Formula	Symmetry	System	Functional	Figure of merit zT at 600 K and optimal electron doping, with κ_l scaled from its 300 K value
CdSiAsP	#24	-	derived from AMSET without the carriers' screening of phonons (r2SCAN's bands fitted to HSE06's, with spin-orbit coupling), and from the phonons' Boltzmann equation (r2SCAN)	0.301
Li2SiSe3	#9	-	derived from AMSET without the carriers' screening of phonons (r2SCAN's bands fitted to HSE06's, with spin-orbit coupling), and from the phonons' Boltzmann equation (r2SCAN+rVV10)	0.186
wurtzite-stannite Cu2ZnGeS4	#31	-	derived from AMSET without the carriers' screening of phonons (r2SCAN's bands fitted to HSE06's, with spin-orbit coupling), and from the phonons' Boltzmann equation (r2SCAN)	0.085
Zn2GaO2N	Cmc21	temperature: 300	derived from AMSET without the carriers' screening of phonons (r2SCAN's bands fitted to HSE06's, with spin-orbit coupling), and from the phonons' Boltzmann equation (r2SCAN)	0.0102